Computed values

Zr6N7Br (space group R3), middle pair
functional: r2SCAN
shortest distance between the two Br atoms: 3.124 Å